crystal  case  functional  remark  ¹¹⁹Sn isotropic hyperfine parameter [MHz]  axial component b of the tin-119 hyperfine tensor (A∥ = A_iso + 2b) [MHz]
tetragonal rutile stannic oxide  bismuth replacing tin, charge 0, spin 1/2, about D2h symmetry, nucleus: Sn with 6 O at 2.05 to 2.08 Å, 3.25 Å from the atom with the most spin, mean of 2 alike  PBEsol on HSE06 geometries  the isotropic part lacks core polarization  -275  0.47